DFT results

## MAX-phase Ti₂GaC, N substituting for C (NC), 1 out of 8
r²SCAN results
unit-cell parameter a: 3.062 Å
c-axis lattice parameter: 13.31 Å
average distance from the dopant site to its 6 nearest neighbors: 2.091 Å
change in average atomic volume: -0.699 %

## CaNiCN [P4/nmm, tetragonal], (100) surface, slab thickness = 6.8 Å
LDA results
remark: doubtful: the average over energy may be far from the value at the Fermi level itself, and can even change the other way
electronic density of states near the Fermi level (within about 0.2 eV): 0.414 states/eV per atom

## Al₂B₃As₃Sb₂ [Imm2, orthorhombic]
r²SCAN results
electronic density of states near the Fermi level (within about 0.2 eV): 0.049 states/eV per atom

## Y₇Pd₂Se₂ [Imm2, orthorhombic], (010) surface, slab thickness = 15.2 Å
HSE06 results
theoretical electronic band gap: 0.00 eV

## Pb₅SSe₂Te₂ [Imm2, orthorhombic], (010) surface, slab thickness = 9.3 Å
HSE06 results
E_vac − E_CBM: 3.56 eV

## Pt₂AuCu₃Pd₂ [Fmmm, orthorhombic]
EAM (force field) results
v_t (polycrystal): 1.873 km s⁻¹
Debye temperature derived from elastic moduli: 262.3 K

## SrAuP [P-6m2, hexagonal], (11-20) surface, slab thickness = 6.4 Å
PBEsol results
vacuum work function: 3.63 eV

## InSn [Pmmn], (001) surface, 6.7 Å film
HSE06 results
remark: doubtful
vacuum work function: 4.33 eV

## Sc₇Co₂S₂ [Imm2, orthorhombic], (010) surface, slab thickness = 20.3 Å
HSE06 results
electronic density of states near the Fermi level (within about 0.2 eV): 0.491 states/eV per atom

## L12 FePd3 [Pm-3m], Si substituting for Pd, 1 in 24
PBEsol results
remark: doubtful: the average over energy may be far from the value at the Fermi level itself, and can even change the other way
electronic density of states near the Fermi level (within about 0.4 eV): 1.015 states/eV per atom
spin polarisation in the vicinity of the Fermi level: -59.10 %

## CsS [P-62m, hexagonal]
HSE06 results
theoretical electronic band gap: 2.59 eV

## HfTi₃VN₅ [Cm, monoclinic], neutral interstitial H (Hᵢ), periodic cell with 30 atoms
r²SCAN results
remark: doubtful: a missing or small moment may come from starting with too little spin, or none
electronic density of states near the Fermi level (within about 0.4 eV): 0.382 states/eV per atom

## SnGe₄C [I-4m2, tetragonal], Ga substituting for Ge (GaGe) (next to 2 Ge and 2 Sn), 1 out of 20
r²SCAN results
electronic density of states near the Fermi level (within about 0.4 eV): 0.140 states/eV per atom

## LaO₂ [Immm, orthorhombic], (100) surface, slab thickness = 11.1 Å
HSE12+SOC results
remark: doubtful: it includes the strain energy of another functional's geometry
surface energy σ: 1.20 J m⁻²

## Mn₅Si [P-62m, hexagonal]
HSE06 results
theoretical electronic band gap: 0.00 eV

## In₂CrAlO₆ [R3, rhombohedral]
r²SCAN results
directionally averaged hole effective mass (harmonic mean): 3.226 m0
Voigt–Reuss–Hill shear modulus: 100.6 GPa
Young's modulus (Voigt–Reuss–Hill average): 257.5 GPa
single-crystal elastic constant C11: 375.6 GPa
single-crystal elastic constant C12: 165.0 GPa
single-crystal elastic constant C13: 116.8 GPa

## InGa₃AlSb₅ [P1, triclinic], neutral Sb monovacancy (VSb) (next to 2 Ga and 2 In), periodic cell with 30 atoms
PBEsol results
mean radial displacement of the defect's first coordination shell (positive outward): -0.317 Å
maximum host-atom displacement: 1.056 Å

## Y2V2O7 [C2/m]
HISS results
remark: doubtful: the run may have ended in a false, metastable or unconverged electronic or spin state
maximum atom-resolved spin moment: 0.911 Bohr magnetons

## NbIr₂ [I4₁/amd, tetragonal], (001) surface, slab thickness = 12.0 Å
r²SCAN results
surface energy σ: 3.04 J m⁻²

## SrCaGe [P4/nmm], (100) surface, 12.2 Å film
r²SCAN results
E_vac − E_CBM: 2.60 eV

## cubic perovskite KUO₃, Mo substituting for U (MoU), 1 out of 7
PBEsol results
ΔE_sub: 4.62 eV

## Mg₃Pd₂AuGa₃ [P-62m, hexagonal], neutral antisite Au on the Ga sublattice (AuGa), 27 atoms per supercell, pure elements as reference
r²SCAN results
remark: doubtful
E_form: 0.04 eV

## MnFePtNi₃ [P4mm, tetragonal]
PBEsol results
electronic density of states near the Fermi level (within about 0.2 eV): 1.287 states/eV per atom
spin polarisation in the vicinity of the Fermi level: -25.61 %
Voigt–Reuss–Hill shear modulus: 76.37 GPa
Young's modulus (Voigt–Reuss–Hill average): 201.9 GPa
single-crystal elastic constant C11: 311.4 GPa
single-crystal elastic constant C12: 65.36 GPa

## ScCu₂InO₄ [R-3m, rhombohedral], neutral antisite Cu on the Sc sublattice (CuSc), periodic cell with 32 atoms
PBEsol results
remark: doubtful
total magnetic moment per cell: 1.999 Bohr magnetons